Computed values

r2SCAN+U gives triclinic NiSc2O4 [P-1] (remark: the magnetic order is undecided) a max. atomic moment of 1.68 Bohr magnetons, a Js of 0.30 T and an energy change from FM to the most stable non-FM ordering of 0.0 meV per magnetic atom. r2SCAN+rVV10 gives Y2TaS5 [P-3] (remark: the magnetic order is undecided) a max. atomic moment of 0.08 Bohr magnetons, a Js of 0.01 T and an energy change from FM to the most stable non-FM ordering of 2 meV per magnetic atom.